Calculated properties

- monoclinic Mg3La2Co2 in C2/m, no. 12, (100) face, 9.9 Å thick film: r2SCAN meta-GGA magnetic moment 0.2 μB/atom
- FeZn2 in Cmcm, (110) surface, 10.2 Å film: GGA-PBEsol magnetic moment 0.7 μB/atom
- tetragonal FeIrPt6 in I4/mmm, no. 139, (100) face, 7.7 Å thick film: GGA-PBEsol magnetic moment 0.5 μB/atom
- GdAlH6 in R-3m: GGA-PBEsol magnetic moment 0.9 μB/atom
- orthorhombic Cu2CoPbSe4 in Fmm2, no. 42: HSE06 hybrid DFT magnetic moment 0.3 μB/atom
- rhombohedral Rh2Co3 in R-3m, no. 166: PBEsol+SOC magnetic moment 1.3 μB/atom
- rhombohedral LaFeO3 in R-3c, no. 167, (11-20) face, 5.4 Å thick film: HSE06 hybrid DFT magnetic moment 1.0 μB/atom
- tetragonal Zr2Ti2CrN5 in I4/mmm, no. 139, (110) face, 4.4 Å thick film: r²SCAN+rVV10 magnetic moment 0.3 μB/atom
- monoclinic PtNi2Cu3 in Cm, no. 8, (010) face, 5.2 Å thick film: GGA-PBEsol magnetic moment 0.2 μB/atom
- trigonal Ba2SrFe3O9 in P-3m1, no. 164: HSE06 hybrid DFT magnetic moment 0.8 μB/atom
- orthorhombic Ti2TaMoCo12 in Fmm2, no. 42: GGA-PBEsol magnetic moment 0.5 μB/atom
- awaruite (Ni3Fe): HSE06 hybrid DFT magnetic moment 1.5 μB/atom [expt.: saturation moment per atom 1.2 μB (Cu3Au type, ordered, approximate)]